Crystal	Functional	a-axis lattice constant [Å]	observed
CsCl-type CoFe	DFT (PBE)	2.845	a = 2.857 Å (CsCl type)